With r²SCAN+U shifted to the HSE06 gap, we obtain for Ba2YFeO5 (Cmc21) a RI (long-wavelength limit) of 1.94, an ε$_∞$ of 3.77, an optical constant n at 589 nm of 1.99, a static electronic birefringence of 0.049, a birefringence (λ = 589 nm) of 0.055 and an Abbe value of 29. Calculations on tetragonal Ge3 In1 Pd4 Sr2 (P$\bar{4}$m2) with r2SCAN yield an ω$_p$ of 4.61 eV, a Fermi velocity v$_F$ (rms) of 5.77 ×10⁵ m/s, a product of resistivity and mean free path of 13.8 ×10⁻¹⁶ Ω m², a lowest Drude plasma frequency of 3.39 eV, a ħω_p (max) of 5.10 eV and a product of resistivity and electron mean free path along the most favourable axis of 11.0 ×10⁻¹⁶ Ω m².